First-principles data

DFT (PBEsol) run on monoclinic La2Ag3Zn (Cm) finished: intrinsic resistivity at 300 K = 50 μΩ cm
DFT (PBEsol) run on L21 MnPd2In, (001) in-plane biaxial strain of -0.75% finished: frequency of the lowest Γ-point optical mode (negative values denote imaginary frequencies) = 116.1 cm-1
HISS run on rhombohedral YZn2SbO6 (R3) finished: computed band gap = 5.3 eV
r2SCAN meta-GGA run on triclinic Be3Zn3Te4Se2 (P1) finished: cell volume per atom = 24 Å³/atom
DFT-LDA run on LuSc3O6 (R-3) finished: cell volume per atom = 12 Å³/atom
DFT-LDA run on PtIr3Ge2Si2 (Amm2) finished: density of states within about 0.2 eV of the Fermi energy = 0.514 states/eV per atom
HSE06 hybrid DFT run on tetragonal In2GaAsBi2 (I-4m2) finished: cell volume per atom = 33 Å³/atom
HSE06 hybrid DFT run on PbSiGe2 (C2/m) finished: frequency of the lowest Γ-point optical mode (negative values denote imaginary frequencies) = 35.17 cm-1
r2SCAN meta-GGA run on rhombohedral Pb2CdSnTe4 (R3m) finished: computed smallest valence-to-conduction band gap at the same k-point = 0.856 eV
HSE06 hybrid DFT run on monoclinic YScAu4 (C2/m) finished: density of states within about 0.2 eV of the Fermi energy = 0.298 states/eV per atom
DFT (PBEsol) run on hexagonal KLuO2 (P6_3/mmc) finished: cell volume per atom = 15 Å³/atom
DFT (PBEsol) run on tetragonal Hf2MoPt (P4/mmm) finished: density of states within about 0.4 eV of the Fermi energy = 0.639 states/eV per atom